DFT results

MgPd8Te2 (P-1); r2SCAN; theoretical band gap with spin-orbit coupling: 0.00 eV
ThSc3Ru4 (R-3m); r2SCAN; theoretical band gap with spin-orbit coupling: 0.00 eV
TlSe-type InGaTe2 (I4/mcm); HSE06; theoretical band gap with spin-orbit coupling: 0.00 eV
Ba8PdAu3 (R-3m); r2SCAN+rVV10; theoretical band gap with spin-orbit coupling: 0.00 eV
TlICl5 (C2/c); HSE06; theoretical band gap with spin-orbit coupling: 0.00 eV
Mg5Ag6Sn (Cmmm); r2SCAN; theoretical band gap with spin-orbit coupling: 0.00 eV
Na4Sm3BiSe8 (R-3m); HSE06 (remark: 4f levels left out); theoretical band gap with spin-orbit coupling: 2.55 eV
Au5ZnSb (P4/mmm); HSE06; theoretical band gap with spin-orbit coupling: 0.00 eV